## (100)-oriented ordered MgS0.8Se0.2 surface (I4/mmm), 3.7 Å film
r²SCAN results
electron affinity: 3.03 eV

## Cu3SbSe4 (P-43m), V_Sb^{×} defect, 32-atom cell
DFT-LDA results
density of states within about 0.4 eV of the Fermi level: 0.604 states/eV per atom

## BeZnS2 (P-4m2), P_S defect, 1 in 16
r²SCAN results
substitution energy: 2.79 eV

## La2AuGe (P4/mmm)
HSE results
remark: doubtful: it includes the strain energy of another functional's geometry
formation energy: -0.78 eV per atom

## Ti2MoWCo6Pt6 (I-42m)
r²SCAN results
remark: doubtful: it includes the strain energy of another functional's geometry
formation energy: -0.31 eV per atom

## (101)-oriented TaPd5Al4 surface (P4/mmm), 5.8 Å film
GGA-PBEsol results
calculated band gap: 0.00 eV

## (100)-oriented SrPd4Bi2 surface (P4_2/mnm), 12.3 Å film
r2SCAN+SOC results
remark: doubtful: it includes the strain energy of another functional's geometry
surface energy: 0.71 J/m²

## (11-20)-oriented NiAgCu2In2 surface (P3m1), 6.6 Å film
PET-OMat-S (machine-learned potential) results
remark: doubtful: the cell's symmetry or starting geometry may have kept it from a lower structure
surface energy: 0.86 J/m²